Calculated properties

| Crystal | System | Theory | WBI(W–O_ligand) | Lowest W–oxo Wiberg bond index | Largest Wiberg index of the W–oxido bonds | Wiberg index for the tungsten–hydroxide bond |
|---|---|---|---|---|---|---|
| [WO2(H3SiO4)2(OH)]− in water | distorted trigonal bipyramidal, singlet, ligand bound by 2 O, protonated at O ×6; ligand, in any protonation state: silicate | ωB97M-V/SMD//B3LYP-D4 with no outer waters | 0.60 | 1.55 | 1.62 | 0.74 |